We ran r²SCAN+rVV10 on MoF$_6$/Ti(0001), clean surface (coverage 0.84 per nm², reacted: split into MoF2 (on Ti) and 4 × F (on Ti), 4 Mo-F bonds opened) (remark: this method missed its lab check; the slab's magnetism is unchecked; the slab's magnetism is probably much exaggerated; other products may be lower) and found that its reactive adsorption energy from the gas (negative if exothermic) is -13.11 eV.
We ran scalar-relativistic r²SCAN on a pair of neutral Be and Mn atoms in vacuum (lowest of the calculated electronic states) and found that its highest occupied one-electron energy level at an internuclear separation of 0.1 Å is -2.76 eV, its highest occupied one-electron energy level at an internuclear separation of 0.125 Å is -5.04 eV, its highest occupied one-electron energy level at an internuclear separation of 0.15 Å is -5.07 eV, its highest occupied one-electron energy level at an internuclear separation of 0.2 Å is -5.10 eV, its highest occupied one-electron energy level at an internuclear separation of 0.25 Å is -5.12 eV and its highest occupied one-electron energy level at an internuclear separation of 0.3 Å is -5.03 eV.
When a polycrystalline C11b WSi2 interconnect line with no liner (trench twice as deep as wide, 295 K, diffuse walls, grains as long as the conductor is wide) is calculated with PBEsol + SOC + a Boltzmann-Landauer line model (remark: not checked against measurements; some of the line model's inputs missed their lab checks; the grain boundaries' resistance may depend on the cell; the grain boundaries' resistance may not be converged; another form of a grain boundary would change it), the resistance per unit length for a 8 nm wide trench is 21200 Ω/μm, the resistance per unit length for a 10 nm wide trench is 11000 Ω/μm, the resistance per unit length for a 15 nm wide trench is 3340 Ω/μm, the resistance per unit length for a 20 nm wide trench is 1450 Ω/μm and the resistance per unit length for a 50 nm wide trench is 106 Ω/μm.
We ran harmonic transition-state theory on rev-vdW-DF2 on MoCl$_5$(a) → MoCl$_4$(a) + Cl(a) on the Si-terminated (110) face of Mo$_5$Si$_3$ (remark: this method missed its lab check on barriers; it probably has a faster way to split) and found that its decadic logarithm of the forward rate coefficient in s⁻¹ at 200 °C is 11.6, its decadic logarithm of the forward rate coefficient in s⁻¹ at 300 °C is 11.8, its decadic logarithm of the forward rate coefficient in s⁻¹ at 400 °C is 12.0 and its reactive sticking coefficient at 300 °C (log10) is 0.0.
When a substitutional antimony impurity on a host site 0.8 Å below the stepped (10$\bar{1}$5) face of ruthenium is calculated with rev-vdW-DF2 (remark: this method missed its lab check on pure metals), the substitution energy of Sb for Ru (Sb referenced to gas-phase SbH$_3$ minus 3/2 H$_2$, Ru to solid Ru) is -2.90 eV and the ΔE$_{seg}$ (this site minus the equivalent site at 3.9 Å depth) is -2.34 eV.
When an O atom (in a molecule with no bond to the surface; bonded to C; accepting 2 H bonds from O) of intact adsorbed 2,2,6,6-tetramethyl-3,5-heptanedione (enol) on (101)-oriented α-cristobalite SiO$_2$ with a single-silanol surface concentration of 4.9 × 10¹⁴ cm⁻² (surface coverage 0.61 nm⁻²) is calculated with r²SCAN ΔSCF on r²SCAN+rVV10 geometries (remark: not checked against measurements), the core-level O 1s binding-energy shift (relative to O bonded to C in gaseous Hthd) is 0.81 eV, the initial-state part of the O 1s shift (relative to O bonded to C in gaseous Hthd) is 1.43 eV and the final-state (screening) part of the O 1s shift (relative to O bonded to C in gaseous Hthd) is -0.62 eV.
When an O atom (bonded to 3 In at 2.05 to 2.13 Å) in amorphous InGaZnO$_4$ with a low mass density of 5.24 g cm⁻³ (quenched sample no. 8, free of defects) is calculated with LAK on r²SCAN geometries (remark: such values missed their lab check; a learned potential made the glass), the ¹⁷O C_Q is 5.19 MHz.
When the dissociation step *CHCHCHC → *CHCHC + *CH on the (111) facet of Rh is calculated with rev-vdW-DF2, the C–C distance at the transition state (breaking bond) is 1.94 angstrom, the imaginary frequency of the transition state (magnitude, rigid slab) is 461 1/cm, the net Bader charge of the adsorbate at the transition state is -0.61 e and the zero-point vibrational energy correction to the forward reaction barrier is -0.06 eV.
We ran r²SCAN+rVV10 on gaseous GaH3 and found that its dimerisation energy per dimer, negative if bound is -1.36 eV.
When H⁻ production by DEA to gas-phase HCHO with HCO as the neutral fragment is calculated with PBE0-D3(BJ)//ωB97X-D3(BJ) (remark: not checked against measurements), the E$_{th}$ (thermochemical, 0 K) is 3.03 eV.
When the Langmuir–Hinshelwood step Al(CH$_3$)$_2$* + MoCl$_4$* → Al(CH$_3$)$_2$Cl* + MoCl$_3$* on Mo(111) is calculated with optB88-vdW//rev-vdW-DF2 (remark: this method puts whole depositions too far uphill), the reaction energy E$_{rxn}$, non-interacting separate adsorbates is -1.94 eV.
We ran DFT (r2SCAN) on an In atom (bonded to 5 O; 3.94 Å from the defect) at an O vacancy (charge +2; the missing O was bonded to 3 In; nearest metals In at 2.5 Å, In at 2.9 Å, In at 3.2 Å, In at 3.6 Å and In at 3.8 Å) in amorphous In2O3 (remark: such values missed their lab check, which had only other elements; a learned potential made the glass; includes a lasting rearrangement of the glass) and found that its ¹¹⁵In quadrupolar coupling constant C_Q is 288 MHz and its asymmetry parameter η of the electric field gradient tensor is 0.88.